Within band alignment in G0W0 (on r2SCAN's bands), the (011) surface of monazite-type BiPO4 (space group P21/c) is found to have a G₀W₀ ionisation potential (IP) of 9.20 eV and a depth of the G0W0 conduction band minimum below the vacuum level at the most stable surface of 3.14 eV.
Within band alignment in G0W0 (on r2SCAN's bands), a (010) slab of InSnF$_3$ (space group P$\bar{1}$) (against: Si) is found to have a G₀W₀ ionisation potential (IP) of 6.71 eV, an EA (G0W0) of 2.99 eV, a G0W0 electron injection barrier from Si at the most stable facet of 1.63 eV, a VBO relative to Si (G_0W_0, lowest-energy facet, positive for a VBM below that of Si) of 0.78 eV and a minimum band offset relative to Si (G0W0) of 0.78 eV.
The (111) surface of Li2PbZnO4 (space group P2/m) was studied in band alignment in G0W0 (on r2SCAN's bands), where its G₀W₀ ionisation potential (IP) equals 6.74 eV and its depth of the G0W0 conduction band minimum below the vacuum level at the most stable surface equals 3.69 eV.
The (110) surface of zinc-blende AlAs (space group F-43m) was studied in band alignment in G0W0 (on r2SCAN's bands), where its G₀W₀ ionisation potential (IP) equals 6.41 eV and its depth of the G0W0 conduction band minimum below the vacuum level at the most stable surface equals 3.90 eV. When AlAs (F-43m) is measured, the ionisation energy is 6 eV and the electron affinity is 3.5 eV (approximate value).
Within band alignment in G0W0 (on r2SCAN's bands), the (11-20) surface of beta-AgI (space group P63mc) is found to have a G₀W₀ ionisation potential (IP) of 6.99 eV and a depth of the G0W0 conduction band minimum below the vacuum level at the most stable surface of 4.18 eV.
Within band alignment in G0W0 (on r2SCAN's bands), a (100) slab of Tl(BF$_4$)F$_2$ (space group Pnma) is found to have a G₀W₀ ionisation potential (IP) of 12.17 eV and a depth of the G0W0 conduction band minimum below the vacuum level at the most stable surface of 5.87 eV.
Within band alignment in G0W0 (on r2SCAN's bands), a (0001) slab of NaAs$_4$O$_6$Br (space group P6/mmm) is found to have a G₀W₀ ionisation potential (IP) of 7.57 eV and a depth of the G0W0 conduction band minimum below the vacuum level at the most stable surface of 2.22 eV.
Within band alignment in G0W0 (on r2SCAN's bands), a (001) slab of TlBiCl$_6$ (space group C2) is found to have a G₀W₀ ionisation potential (IP) of 8.88 eV and a depth of the G0W0 conduction band minimum below the vacuum level at the most stable surface of 5.25 eV.
A (100) slab of defect chalcopyrite mercury thiogallate (space group I$\bar{4}$) was studied in band alignment in G0W0 (on r2SCAN's bands), where its G₀W₀ ionisation potential (IP) equals 8.04 eV and its depth of the G0W0 conduction band minimum below the vacuum level at the most stable surface equals 5.01 eV.
Within band alignment in G0W0 (on r2SCAN's bands), the (0001) surface of ZnCl2 (space group P-3m1) is found to have a G₀W₀ ionisation potential (IP) of 9.62 eV and a depth of the G0W0 conduction band minimum below the vacuum level at the most stable surface of 2.79 eV.
Within band alignment in G0W0 (on r2SCAN's bands), a (10$\bar{1}$0) slab of Be$_2$PoTe (space group P3m1) is found to have a G₀W₀ ionisation potential (IP) of 5.78 eV and a depth of the G0W0 conduction band minimum below the vacuum level at the most stable surface of 2.78 eV.
Within band alignment in G0W0 (on r2SCAN's bands), a (010) slab of Bi$_5$SbO$_8$(PO$_4$)$_2$ (space group P2) is found to have a G₀W₀ ionisation potential (IP) of 8.25 eV and a depth of the G0W0 conduction band minimum below the vacuum level at the most stable surface of 5.59 eV.
Within band alignment in G0W0 (on r2SCAN's bands), a (010) slab of Li$_2$SnTeO$_6$ (space group Pnn2) is found to have a G₀W₀ ionisation potential (IP) of 9.74 eV and a depth of the G0W0 conduction band minimum below the vacuum level at the most stable surface of 4.62 eV.
The (11-20) surface of Na2BiTaO6 (space group R3) was studied in band alignment in G0W0 (on r2SCAN's bands), where its G₀W₀ ionisation potential (IP) equals 7.61 eV and its depth of the G0W0 conduction band minimum below the vacuum level at the most stable surface equals 4.53 eV.
Within band alignment in G0W0 (on r2SCAN's bands), a (11$\bar{2}$0) slab of LiWSbO$_6$ (space group P312) is found to have a G₀W₀ ionisation potential (IP) of 9.24 eV and a depth of the G0W0 conduction band minimum below the vacuum level at the most stable surface of 5.43 eV.
Within band alignment in G0W0 (on r2SCAN's bands), a (10$\bar{1}$4) slab of CaPb(BO$_3$)$_2$ (space group R$\bar{3}$) is found to have a G₀W₀ ionisation potential (IP) of 8.46 eV and a depth of the G0W0 conduction band minimum below the vacuum level at the most stable surface of 4.06 eV.